Simulation summary

r2SCAN with HSE06 band edges gives wollastonite (CaSiO₃) (P1̄) (remark: only lower bounds) a Fermi-level limit for hole doping measured upward from the top of the valence band of 0.95 eV and an n-type pinning energy below the conduction band minimum of 0.61 eV.
r2SCAN+rVV10 with HSE06 band edges predicts that W₂MoSe₆ (P6̄m2) (remark: only lower bounds) has a Fermi-level limit for hole doping measured upward from the top of the valence band of -2.16 eV and an n-type pinning energy below the conduction band minimum of -0.72 eV.
r2SCAN with HSE06 band edges gives CdBe₂Se₃ (Fdd2) a Fermi-level limit for hole doping measured upward from the top of the valence band of -0.41 eV and an n-type pinning energy below the conduction band minimum of 0.92 eV.
r2SCAN with HSE06 band edges gives Ag₂BeGeSe₄ (I4̄) a Fermi-level limit for hole doping measured upward from the top of the valence band of 0.08 eV and an n-type pinning energy below the conduction band minimum of 0.55 eV.
r2SCAN+rVV10 with HSE06 band edges gives wurtzite ZnTe (P63mc) a Fermi-level limit for hole doping measured upward from the top of the valence band of -0.75 eV and an n-type pinning energy below the conduction band minimum of 0.58 eV.
r2SCAN with HSE06 band edges gives La₂O₂Se (P3̄m1) a Fermi-level limit for hole doping measured upward from the top of the valence band of 0.00 eV and an n-type pinning energy below the conduction band minimum of -0.36 eV.
r2SCAN with HSE06 band edges predicts that MoO₃ (P6₃/m) has a Fermi-level limit for hole doping measured upward from the top of the valence band of 1.31 eV.
r2SCAN+rVV10 with HSE06 band edges gives Cu₂InGaTe₂Se₂ (C2) a Fermi-level limit for hole doping measured upward from the top of the valence band of -0.29 eV and an n-type pinning energy below the conduction band minimum of 0.35 eV.